| Compound | Symmetry | System | Theory | Remark | Result |
|---|---|---|---|---|---|
| TeP2O6F2 | P-3 | neutral F vacancy, 33-atom cell | r²SCAN+D3(BJ) | - | net spin moment of the cell 1 μB; largest spin moment on one atom 0.263 μB |
| Ti3Co5 | #55 | H_i[0] center, 32-atom simulation cell | r²SCAN | doubtful: two programs disagree under PBEsol | net spin moment of the cell 15.64 μB |